Mg$_{14}$NbCu (space group P$\bar{6}$m2, No. 187)
functional: rev-vdW-DF2
near-Fermi-level density of states (DOS, window half-width ≈ 0.4 eV): 0.426 states/eV per atom

FeTi$_{2}$Si$_{2}$ (space group C2/m, No. 12)
functional: DFT-LDA
remark: doubtful: the average over energy may be far from the value at the Fermi level itself, and can even change the other way
near-Fermi-level density of states (DOS, window half-width ≈ 0.4 eV): 0.685 states/eV per atom

Pd$_{5}$AuIn$_{3}$ (space group P6$_{3}$/mcm, No. 193), point defect $\mathrm{Zn_{Pd}}$ (14-fold site), 1 in 20
functional: DFT (r2SCAN)
near-Fermi-level density of states (DOS, window half-width ≈ 0.4 eV): 0.339 states/eV per atom

Ta$_{3}$MoW$_{4}$B$_{4}$ (space group Amm2, No. 38)
functional: HSE12s+SOC
near-Fermi-level density of states (DOS, window half-width ≈ 0.4 eV): 0.280 states/eV per atom

Sc$_{2}$Fe$_{3}$Ir (space group R$\bar{3}$m, No. 166)
functional: hybrid DFT (HSE06)
near-Fermi-level density of states (DOS, window half-width ≈ 0.4 eV): 0.293 states/eV per atom
spin polarisation of the electronic states near the Fermi level: -6.24 %
largest local magnetic moment (spin contribution): 3.071 μB

ScPdAuAg (space group I$\bar{4}$m2, No. 119), point defect $\mathrm{V_{Ag}}$ (q = 0), 32-atom cell
functional: DFT (PBEsol)
near-Fermi-level density of states (DOS, window half-width ≈ 0.4 eV): 0.411 states/eV per atom

Ba3Sr3AgZn2 (space group P31m)
functional: DFT (r2SCAN)
near-Fermi-level density of states (DOS, window half-width ≈ 0.4 eV): 1.174 states/eV per atom

TiVRu (space group I4mm), Nb substituting for Ti, 1 in 9
functional: r2SCAN+SOC
near-Fermi-level density of states (DOS, window half-width ≈ 0.4 eV): 0.487 states/eV per atom

LaPt$_{4}$Pd (space group P$\bar{6}$m2, No. 187), point defect $\mathrm{Li_{Pd}}$, 1 in 6
functional: hybrid DFT (HSE06)
near-Fermi-level density of states (DOS, window half-width ≈ 0.4 eV): 0.482 states/eV per atom

BaPd$_{2}$Al$_{3}$ (space group P6/mmm, No. 191), point defect $\mathrm{Ni_{Pd}}$, 1 in 12
functional: vdW-DF-C09
near-Fermi-level density of states (DOS, window half-width ≈ 0.4 eV): 0.623 states/eV per atom

Ba2AgAuSb2 (space group P-6m2), Ge substituting for Sb (next to 3 Ag), 1 in 8
functional: HSEsol
near-Fermi-level density of states (DOS, window half-width ≈ 0.4 eV): 0.172 states/eV per atom

Zr$_{3}$Co$_{2}$In$_{3}$ (space group P31m, No. 157), point defect $\mathrm{V_{Co}}$ (q = 0), 24-atom cell
functional: GAM
near-Fermi-level density of states (DOS, window half-width ≈ 0.4 eV): 0.729 states/eV per atom